Computed values

formula, symmetry, system, theory, remark, result
Fe₆Al₂B, P6̄2m, "neutral Fe-on-Al antisite defect (FeAl), simulation box of 27 atoms", DFT-r2SCAN, -, D(E) averaged from about 0.4 eV below to about 0.4 eV above EF 0.500 states/eV per atom; spin polarization near EF -46.25 %; total spin moment ms of the cell 47.08 μ_B; maximum site-projected spin moment 3.024 μ_B
La₂Rh₃Ge, P6₃/mmc, "Al atom occupying a Ge lattice site (AlGe), on 1 of 6 sublattice sites", HSEsol, -, D(E) averaged from about 0.4 eV below to about 0.4 eV above EF 0.469 states/eV per atom
YbHg, Pm3̄m, "neutral native Hg interstitial (Hgᵢ), simulation box of 32 atoms", DFT-r2SCAN, "doubtful: the average over energy may be far from the value at the Fermi level itself, and can even change the other way", D(E) averaged from about 0.4 eV below to about 0.4 eV above EF 4.743 states/eV per atom
NbW3S8, Pm, "Cl substituting for S (site 7 of 8), 1 in 32", GFN1-xTB (tight binding), -, D(E) averaged from about 0.4 eV below to about 0.4 eV above EF 0.380 states/eV per atom
Ba₂AgZn₃In₄, P4̄m2, "neutral Ba-on-In antisite defect (BaIn) (site 2 of 3), simulation box of 30 atoms", DFT-HSE06, -, D(E) averaged from about 0.4 eV below to about 0.4 eV above EF 0.463 states/eV per atom
Sc4IrCoNi2, R-3m, "Hf substituting for Sc (8-fold site), 1 in 16", DFT-PBEsol, -, D(E) averaged from about 0.4 eV below to about 0.4 eV above EF 0.641 states/eV per atom
La₂Rh₂In₃, C2/m, "Ga atom occupying an In lattice site (GaIn) (next to 2 In, 6 La and 4 Rh), 16.7% Ga-doped", optB88-vdW, -, D(E) averaged from about 0.4 eV below to about 0.4 eV above EF 0.672 states/eV per atom
Ca₃ZrTa₃N₈, R3̄m, -, HISS, -, D(E) averaged from about 0.4 eV below to about 0.4 eV above EF 0.134 states/eV per atom
4H(b)-TaSe₂, -, "In atom occupying a Ta lattice site (InTa) (site 1 of 2), on 1 of 16 sublattice sites", HISS, "doubtful: the cells may differ in a second way, such as a distortion that only some of them made, so their differences needn't come from the stated change", D(E) averaged from about 0.4 eV below to about 0.4 eV above EF 0.352 states/eV per atom
MnCo₂Ga₄, P4/mmm, -, SOGGA11, -, D(E) averaged from about 0.4 eV below to about 0.4 eV above EF 0.645 states/eV per atom; maximum site-projected spin moment 2.177 μ_B
WIrCo₂, Ama2, "Mn atom occupying a Co lattice site (MnCo) (next to 6 Co, 2 Ir and 4 W), on 1 of 16 sublattice sites", HSE12s, -, D(E) averaged from about 0.4 eV below to about 0.4 eV above EF 0.371 states/eV per atom; spin polarization near EF 32.80 %; maximum site-projected spin moment 3.728 μ_B
LaTiO3, R-3c, "N substituting for O, 1 in 18", DFT (LDA), -, D(E) averaged from about 0.4 eV below to about 0.4 eV above EF 0.406 states/eV per atom
Au₂Ga₅, C2/c, -, BEEF-vdW, -, D(E) averaged from about 0.4 eV below to about 0.4 eV above EF 0.275 states/eV per atom
HfNbTaTiC₄, P1̄, -, DFT (LDA), -, D(E) averaged from about 0.4 eV below to about 0.4 eV above EF 0.297 states/eV per atom
TiCu₂(010), Cmcm, film thickness 4.5 Å, DFT-r2SCAN, -, D(E) averaged from about 0.4 eV below to about 0.4 eV above EF 0.697 states/eV per atom
Y₃Pd₂, R3̄, "neutral native Pd interstitial (Pdᵢ), simulation box of 30 atoms", DFT-r2SCAN, -, D(E) averaged from about 0.4 eV below to about 0.4 eV above EF 0.859 states/eV per atom
MnN, I4/mmm, "Au atom occupying a Mn lattice site (AuMn), on 1 of 16 sublattice sites", DFT-r2SCAN, -, D(E) averaged from about 0.4 eV below to about 0.4 eV above EF 0.316 states/eV per atom; spin polarization near EF 9.80 %; total spin moment ms of the cell 4.793 μ_B; maximum site-projected spin moment 3.527 μ_B
ZrTiSe₃Te, Pm, "As atom occupying a Te lattice site (AsTe) (next to 2 Ti and 1 Zr), on 1 of 4 sublattice sites", TM, -, D(E) averaged from about 0.4 eV below to about 0.4 eV above EF 0.318 states/eV per atom
RhPtCu₂, P4/mmm, "Ga atom occupying a Pt lattice site (GaPt), on 1 of 8 sublattice sites", DFT-PBEsol, -, D(E) averaged from about 0.4 eV below to about 0.4 eV above EF 1.244 states/eV per atom
TiPdZn2, F-43m, "Cu substituting for Pd, 1 in 8", DFT-PBEsol, -, D(E) averaged from about 0.4 eV below to about 0.4 eV above EF 0.426 states/eV per atom
CaLaPd2As2, P-3m1, "neutral Pd vacancy, 24-atom cell", DFT-r2SCAN, -, D(E) averaged from about 0.4 eV below to about 0.4 eV above EF 0.324 states/eV per atom
MgAu₂ZnAl, P3m1, -, DFT-PBEsol, -, D(E) averaged from about 0.4 eV below to about 0.4 eV above EF 0.245 states/eV per atom
D011 NiAl₃, -, "Cd atom occupying an Al lattice site (CdAl) (3-fold site), on 1 of 24 sublattice sites", DFT-PBEsol, -, D(E) averaged from about 0.4 eV below to about 0.4 eV above EF 0.306 states/eV per atom
HfTi₂Ni₂Si₃, Pm, "Mn atom occupying a Ni lattice site (MnNi) (5-fold site), on 1 of 8 sublattice sites", DFT (LDA), -, D(E) averaged from about 0.4 eV below to about 0.4 eV above EF 0.816 states/eV per atom